formula; symmetry; case; functional; remark; minimum stable charge state [e]
ZrO2; P42/nmc; interstitial Fe; DD-RSH-CAM; "a lower state may be missing; a further charge may be stable; this method missed its lab check"; -2
monoclinic BiSbTe₃; P2/m; Taᵢ, chemically ordered alloy; DD-RSH-CAM; "a lower state may be missing; a further charge may be stable; this method missed its lab check"; 0.00
cubic ordered ZnSe₀.₂₅S₀.₇₅; P4̄3m; Si_Zn, chemically ordered alloy; DD-RSH-CAM; a charge may not be stable; -1
orthorhombic MoO₃; -; Br_O, Wyckoff position 4c, coordinated by 1 Mo at an average distance of 1.67 Å; DD-RSH-CAM; "a lower state may be missing; the carriers may be the host's own; a charge may not be stable; a further charge may be stable; this method missed its lab check"; 0.00